With PET-OMAD-S (machine-learned potential), we obtain for the zirconium niobium silicide Zr3NbSi2 (space group Cmcm) a formation energy per atom of -0.79 eV/atom.
With DFT (LDA), we obtain for ordered TaReS2.5Te1.5 (space group P3m1) (remark: doubtful: it includes the strain energy of another functional's geometry) a formation energy per atom of -0.61 eV/atom.
With DFT (LDA), we obtain for Ge4SeTe3 (space group Cm) a formation energy per atom of -0.13 eV/atom.
With PET-MAD-S 1.6 (machine-learned potential), we obtain for the thallium indium fluoride TlInF2 (space group Amm2) a formation energy per atom of -1.86 eV/atom.
With LAK, we obtain for Mg3Pd4Hg2 (space group P-3m1) (remark: doubtful: it includes the strain energy of another functional's geometry) a formation energy per atom of -0.25 eV/atom.
With vdW-DF-cx, we obtain for the Zr-Mo-Ga compound Zr4MoGa (space group P4/mcc) (remark: doubtful: it includes the strain energy of another functional's geometry) a formation energy per atom of -0.20 eV/atom.
Calculations on ZrNi2Ge3 (space group I4/mmm) with DFT-PBEsol yield a formation energy per atom of -0.56 eV/atom.
Calculations on the La-Au-Ga compound La4Au3Ga (space group Pmm2) with mBEEF yield a formation energy per atom of -0.87 eV/atom.
Calculations on IrSi4O10 (space group P4/ncc) with r2SCAN+rVV10 yield a formation energy per atom of -2.44 eV/atom.
Calculations on Ni2PdIn2 (space group P3m1) with DFT-HSE06 yield a formation energy per atom of -0.26 eV/atom.
With MACE-MPA-0 (machine-learned potential), we obtain for Ca2MgO3 (space group Immm) a formation energy per atom of -2.92 eV/atom.
Calculations on ordered Cd0.6Hg0.4S0.8Te0.2 (space group Imm2) with DFT-PBEsol yield a formation energy per atom of -0.39 eV/atom.
With PET-MAD-S 1.6 (machine-learned potential), we obtain for AlGa4NAs4 (space group R3m) a formation energy per atom of -0.36 eV/atom.
Calculations on C14H14Br2N2OZn (space group P-1) with SevenNet-0 (machine-learned potential) (remark: doubtful: it includes the strain energy of another functional's geometry) yield a formation energy per atom of -0.25 eV/atom.
Calculations on the barium cobalt rhodium phosphide BaCoRhP2 (space group I-4m2) with PET-OMat-S (machine-learned potential) yield a formation energy per atom of -0.89 eV/atom.
With DFT-r2SCAN, we obtain for the Ni-Ag-In compound NiAg5In4 (space group C2/m) a formation energy per atom of 0.01 eV/atom.